Simulation summary

Within r2SCAN+rVV10, SnHg2S2Br2 (P21/c, #14) is found to have a theoretical band gap of 2.09 eV.
In the lab, Ta2O5 (phase not stated) shows a band gap of 4.0 eV. B-tantalum pentoxide was studied in r2SCANh, where its theoretical band gap equals 4.54 eV.
Fe4PbSr6O10Br4Cl2 (P-4m2, #115) was studied in r2SCANh, where its theoretical band gap equals 2.41 eV.
Within HSE06 hybrid DFT, Ti2Hf4Cu9Na3O18 (C2221, #20) (non-spin-polarized) is found to have a theoretical band gap of 2.95 eV.
Within HSE06 hybrid DFT, SnGe2O6 (P42/mnm, #136) is found to have a theoretical band gap of 3.21 eV.
Within r2SCAN+rVV10, SnCsTeF (P4mm, #99) is found to have a theoretical band gap of 0.31 eV.
Within r2SCAN meta-GGA, Mn3Li3Sb2 (Cm, #8) is found to have a theoretical band gap of 0.00 eV.
Ta2SnMg2O9 (Cc, #9) was studied in HSE06 hybrid DFT, where its theoretical band gap equals 4.83 eV.
Within vdW-DF3-opt2, Sn3Sb4 (R-3m, #166) is found to have a theoretical band gap of 0.00 eV.
Bi2BaO4 (R-3m, #166) was studied in HSE06+D3, where its theoretical band gap equals 3.14 eV.
In the lab, LiInSe2 (Pna21) shows a band gap of 2.85 eV. Within HSE06 hybrid DFT, LiInSe2 (lithium indium diselenide) (Fd-3m, #227) is found to have a theoretical band gap of 1.63 eV.
Within HSE06 hybrid DFT, ScCsSe2 (R-3m, #166) is found to have a theoretical band gap of 2.21 eV.
Within HSE06 hybrid DFT, Tl2Ta4O11 (C2/c) is found to have a theoretical band gap of 3.16 eV.
Rb3ReO5 (P21/c) was studied in r2SCAN0, where its theoretical band gap equals 5.40 eV.
Within HSE06 hybrid DFT, Ga4Si3P3N13 (P-43n) is found to have a theoretical band gap of 4.35 eV.
HfPbCl6 (C2/c, #15) was studied in HSE06 hybrid DFT, where its theoretical band gap equals 4.39 eV.
TaCu2AgTe4 (P-42m, #111) was studied in HSE06 hybrid DFT, where its theoretical band gap equals 1.67 eV.
TiLi2S3 (C2/m, #12) was studied in HSE06 hybrid DFT, where its theoretical band gap equals 1.63 eV.
Pd3ZnSe4 (P-43n, #218) was studied in HSE06 hybrid DFT, where its theoretical band gap equals 0.07 eV.
Bi3TlTe2I6 (C2, #5) was studied in HSE06 with spin-orbit coupling, where its theoretical band gap equals 0.99 eV.
Within G0W0 with spin-orbit coupling, Cd4Te3S (R3m, #160) is found to have a theoretical band gap of 1.02 eV.
Within DD-r2SCANH, LiP (lithium monophosphide) (P3221, #154) is found to have a theoretical band gap of 0.59 eV.
Within DD-r2SCANH with spin-orbit coupling, AuCsGe2Cl6 (Pa-3, #205) is found to have a theoretical band gap of 5.44 eV.
Within r2SCANh, PbTiO3 (lead titanate) (R-3, #148) is found to have a theoretical band gap of 3.14 eV.
CsTaTe3 (P63/mmc) was studied in r2SCAN+rVV10, where its theoretical band gap equals 0.00 eV.
Tl2O (thallium(I) oxide) (R-3m, #166) was studied in HSE06 hybrid DFT, where its theoretical band gap equals 1.00 eV.
Within HSE06 hybrid DFT, BaPbSe2 (I41/amd) is found to have a theoretical band gap of 2.19 eV.
Mg2In4Se3S5 (P3m1) was studied in r2SCAN+rVV10, where its theoretical band gap equals 0.65 eV.
rhombohedral GST124 was studied in HSE06 hybrid DFT, where its theoretical band gap equals 0.72 eV.
Within r2SCAN+rVV10, InHg2AgS4 (I-42m, #121) is found to have a theoretical band gap of 0.22 eV.
Within HSE06 hybrid DFT, PrSiS3 (P21/c, #14) (remark: 4f levels left out) is found to have a theoretical band gap of 3.04 eV.
Within r2SCAN meta-GGA, MnRe3 (P63/mmc, #194) is found to have a theoretical band gap of 0.00 eV.